Calculated properties

[PBEsol on HSE06 geometries] monoclinic HfO2 (P21/c), Ti on Hf's site next to a vacancy of O, charge -2, spin 1, on the O site with 4 Hf at a mean 2.20 Å, about C1 symmetry, nucleus: Hf with 6 O at 2.03 to 2.26 Å, 3.41 Å from the atom with the most spin: ∫(ρ↑ − ρ↓) dV over the atom's Voronoi cell = 0.048 electrons
[LAK on r²SCAN geometries] amorphous InGaZnO_x (In/Ga/Zn molar ratio 2/1/1), In atom (bonded to 5 O; 2.62 Å from the defect) at an O vacancy (charge +2; the missing O was bonded to 4 In; nearest metals In at 2.1 Å, In at 2.5 Å, In at 2.6 Å, In at 2.7 Å and Zn at 3.6 Å) (remark: such values missed their lab check, which had only other elements; a learned potential made the glass): QCC C_Q for In-115 = -194 MHz
[scalar-relativistic PBE0] an isolated pair of neutral Hf and Os atoms, lowest electronic state found, head-on collision, by centre-of-mass energy (remark: not checked against measurements; lacks spin-orbit coupling, which matters here): distance of closest approach r_0 at E = 1 eV = 1.686 angstrom, distance of closest approach r_0 at E = 3 eV = 1.645 angstrom, distance of closest approach r_0 at E = 10 eV = 1.545 angstrom, distance of closest approach r_0 at E = 30 eV = 1.396 angstrom, distance of closest approach r_0 at E = 100 eV = 1.185 angstrom
[r2SCAN meta-GGA] tetragonal P42/nmc HfO2 with Mg substituting 3.12% of the cation sites and charge-compensating vacancies on 1.56% of the O sites, film constrained in plane to the (111) net of the polar phase, biaxially strained by 0%, own lowest-energy orientation, alloy modeled by one Hf31MgO63 SQS (remark: the same calculation in r2SCAN+rVV10 missed its lab check; the tetragonal cell is distorted, and is tetragonal only on average): direction-averaged clamped-strain static permittivity = 31.4, static κ normal to the film at fixed strain, fourfold axis about 55° off the film normal = 33.6, minimum principal static dielectric constant (clamped, constant strain) = 22.3, intermediate principal static dielectric constant (strain-clamped) = 30.8, ε_max^S (static, largest principal value) = 41.2
[RPBE] Cl substituting for Si at the coincidence interface of tetragonal MoSi2(110) with β-Si3N4(0001), solute coverage 1 atom per 0.53 nm², 3:1 coincidence cell, 29.9° rotation, Si3N4 strained 3.1% and 2.8% (remark: the same calculation in r2SCAN missed its lab check; an idealized interface, with no sites tried inside the Si3N4; the fracture surfaces are metastable): Rice-Wang strengthening energy per solute atom (positive = strengthening, negative = embrittling), solute remaining on the MoSi2 surface = -1.63 eV
[r²SCAN+rVV10] SiH2(NHtBu)2 adsorbed on Si(100)-(2×1), with one H on each dimer atom, molecular adsorbate, areal density 0.42 nm⁻²: Bader net charge on the adsorbed molecule or its fragments = 0.00 e, ΔE_vac on adsorption = -0.19 eV
[harmonic transition-state theory on rev-vdW-DF2] surface reaction W(OH)F4* + H* ⟶ WF4* + H2O* on the W(110) slab (remark: this method missed its lab check on barriers; the saddle is only one stage's, and another may be higher; DFT didn't follow the whole path): log10 of the forward rate constant in site⁻¹ s⁻¹ at 200 °C and unit coverages = -5.8, log10 of the forward rate constant in site⁻¹ s⁻¹ at 300 °C and unit coverages = -2.4, log10 of the forward rate constant in site⁻¹ s⁻¹ at 400 °C and unit coverages = -0.1, log10 of the reverse rate constant in s⁻¹ at 300 °C, per site at unit coverages = 4.8
[rev-vdW-DF2] reaction Rh(acac)(CO)2* → Rh(CH3C(O)CHC(CH2)O)(CO)2* + H* on Rh(111) precovered with 5.1 H per nm², 1.57 nm² cell, acac: acetylacetonate: length of the breaking C-H bond in the transition state = 1.42 angstrom, transition-state imaginary-mode wavenumber with immobile slab atoms, sign dropped = 720 cm^-1, Bader charge on the adsorbate in the transition state (net) = -0.34 e, zero-point energy contribution to the forward activation barrier = -0.16 eV
[transition-state theory on ωB97M-V//r²SCAN+rVV10] a-Al2O3 with an OH site density of 7.2 sites/nm², reaction [C5H7O2]* + Ru(tmm)(CO)3 → [C5H7O2]Ru(tmm)(CO)2* + CO (Ru(tmm)(CO)3 = tricarbonyl(trimethylenemethane)ruthenium) at a full inhibitor layer of acetylacetone (enol) (bound by Hacac + OH* → C5H7O2* + H2O; 3.6 per nm²), 1.11 nm² periodic slab, gas held at 10 Pa (remark: not checked against measurements; an unconfirmed saddle; one patch of a glass that a learned potential made; the slab has a lower form; with estimated vibrations): log10 of the site-normalised net rate (s⁻¹) at 150 °C, parallel reactions not considered = -15.0, log10 of the site-normalised net rate (s⁻¹) at 250 °C, parallel reactions not considered = -12.4, log10 of the site-normalised net rate (s⁻¹) at 350 °C, parallel reactions not considered = -10.7
[DD-PBE0 on HSE06 geometries] 4H-SiC, Si-site Cu, 4H polytype, charge +1, spin 1, on the hexagonal site of Si, about C1 symmetry: spin population summed over all C atoms = 1.44 electrons, spin population summed over all Cu atoms = 0.42 electrons, spin population summed over all Si atoms = 0.14 electrons
[HSE06 on r²SCAN geometries] a-InGaZnO4 model prepared by cooling at 270 K/ps, In atom (neighbours O at 2.06, 2.12, 2.15 and 2.16 Å; nearest metal Zn at 2.82 Å; 2.1 Å from the defect) at an O vacancy holding one H (charge 0; as H on metal; the missing O was bonded to 1 In, 1 Ga and 1 Zn; nearest metals Zn at 1.7 Å, In at 2.1 Å, Ga at 2.5 Å, Zn at 3.2 Å and Zn at 3.5 Å) (remark: a learned potential made the glass; this form is never the stable one in HSE06): site-projected s spin magnetisation (PAW sphere) = 0.044 electrons, α minus β p-electron population in the atom's PAW sphere = 0.046 electrons, d-projected spin population within the atomic PAW sphere = 0.024 electrons
[rev-vdW-DF2] SiHCl3/t-WSi2(112) (Si-terminated): vibrational zero-point energy change accompanying adsorption = 0.02 eV, net adsorbate charge (Bader partitioning of the electron density) = -0.04 e, adsorbate-induced work function change, one adsorbate per 1.24 nm² = -0.31 eV, harmonic ν_max of the adsorbate = 2235 cm^-1
[r²SCAN ΔSCF on r²SCAN+rVV10 geometries] SiO2 (amorphous, 4.1 surface OH per nm²), C atom (in C8H20HfN2; bonded to 2 H, N and C; one of 4 alike) of the adsorbed product of the step O-H* + O-Hf(NEt2)3* → (O)2Hf(NEt2)2* + HNEt2 (earlier: Hf(NEt2)4 binds at O-H and loses NEt2 as HNEt2), areal coverage of 0.69 per square nanometer (remark: its lab check passed, but had no case like this; one small patch, and a learned potential made the glass; the surface is metastable, as it has a lower form; the product may have lower forms): C 1s BE (vs. E_vac of the adsorbate-free surface, one-point calibration to experiment) = 290.58 eV
[DD-RSH-CAM] zinc-blende AlAs (F-43m), Ge on As's site: closest germanium–aluminum distance, charge state +1 = 2.48 angstrom, distance of the Ge atom from the lattice site, charge +1 = 0.08 angstrom, closest germanium–aluminum distance, charge state 0 = 2.44 angstrom, distance of the Ge atom from the lattice site, charge 0 = 0.08 angstrom
[ωB97M-V/SMD//B3LYP-D4] second intermediate in the aqueous cleavage of the Si-O bond of SiF3-OH by water, 3 further explicit waters, in pure water, associative path; at this point: adduct: Wiberg index of the scissile Si–O bond to the leaving group = 0.69, net atomic charge of the silicon centre from intrinsic atomic orbitals = 2.01 e, IAO partial charge of the leaving oxygen atom = -0.89 e
[scalar-relativistic CCSD(T)] an isolated pair of neutral Cl and I atoms, lowest electronic state found, relative to the separate atoms (remark: not checked against measurements): V(r = 1.5 Å) = 19.98 eV, V(r = 1.6 Å) = 11.78 eV, V(r = 1.8 Å) = 2.785 eV, V(r = 2 Å) = -0.886 eV, V(r = 2.2 Å) = -2.108 eV
[LAK on r²SCAN geometries] P63mc 4H-SiC with 2.08% N occupancy of the C sublattice (1.0×10²¹ cm⁻³), neutral dopant in a periodic supercell, quasi-cubic site with 4 Si neighbors, undoped r2SCAN lattice parameters, 3m site symmetry, without SOC (remark: the same calculation in HSE06 missed its lab check; another form is close in energy, and other methods may prefer it): electron optical mass (pristine host, rigid-band model, same carrier concentration) = 0.443 m0, rigid-band unscreened plasma energy of the pristine host at equal electron density = 1.77 eV
[one-shot HSE06 on r²SCAN+rVV10 orbitals and geometries] a free-standing (110) film of 8 cation layers cut from cubic (fluorite, Fm-3m) CeO2, with 6 H2O taken up on each face per 42 Å² cell (remark: not checked against measurements): energy relative to the bulk cubic (fluorite, Fm-3m) phase and free H2O at 0 K = -173.2 meV per cation
[ωB97X-D3(BJ)] gas-phase oxidative addition IrCp(CO) + H2O → IrHCp(OH)(CO): Δ_rS(298 K, 1 bar) = -160.7 J/(mol K), ΔZPE_rxn = 5.9 kJ/mol
[TASK] nitrogen vacancy near the a-Al2O3/a-Si3N4 interface, mixed Al/Si coordination (2 Al, 2 Si), 0.2 Å inside a-Si3N4 from interface 2 (remark: one site in one model; a metastable level in HSE06; the defect moves or rebonds away from this site; includes a wider rearrangement of the stack; not converged with the cell's size; the same calculation in HSE06 missed its lab check): Fermi level above the amorphous Si3N4 VBM at which charge states +3 and +2 have equal formation energy = 2.43 eV
[transition-state theory on r²SCAN+rVV10] Cl-terminated Si(001)-(2×1), reaction H2(g) + Cl* → H* + HCl(g) (exchange with a surface group; the two bonds swap partners) at a surface Ge atom next to Si, surface supercell of 2.36 nm² (remark: not checked against measurements; other bonds change too): common logarithm of the barrier-crossing frequency per free site, in s⁻¹, from the gas at 1 Torr and 400 °C = -9.1, common logarithm of the barrier-crossing frequency per free site, in s⁻¹, from the gas at 1 Torr and 600 °C = -6.1, common logarithm of the barrier-crossing frequency per free site, in s⁻¹, from the gas at 1 Torr and 800 °C = -4.2, common logarithm of the barrier-crossing frequency per free site, in s⁻¹, from the gas at 1 Torr and 1000 °C = -2.9
[r²SCAN+rVV10] parallel heterobilayer of SnS2 on ZrS2 with AbC AbC stacking, stacking notation starts at the bottom, capitals mark anions, common in-plane lattice imposed on the layers (remark: not checked against measurements): valence band edge E_v at the zone centre relative to the vacuum above the top surface = -6.811 eV, layer 1 character of the valence-band maximum (bottom layer = 1) = 99 %, layer 2 character of the valence-band maximum (bottom layer = 1) = 1 %, M-valley conduction band edge E_c relative to the vacuum level on the upper side = -5.380 eV, CBM weight on layer 1 from the bottom = 78 %, CBM weight on layer 2 from the bottom = 22 %
[r²SCAN + Landauer transport] N at the Σ3 (110) twist grain boundary in bcc Mo, interstitial, 4.75 solute atoms per nm² (remark: this method missed its lab check on pure metals' clean boundaries; may not be converged): solute-induced increase in specific grain boundary resistance = 0.18 fΩ m², resistance–area product (RA) = 0.940 fΩ m², average reflection probability R = 52.1 %, G/A (Landauer) = 0.5544 ×10¹⁵ S/m²
[rev-vdW-DF2] AlCl3 on TiN(111) terminated by a complete O layer in the following N positions, with H on one third of the O, molecular adsorbate, areal density 1.08 nm⁻² (remark: an idealized termination): closest bonding distance of adsorbate Al to surface O = 1.82 angstrom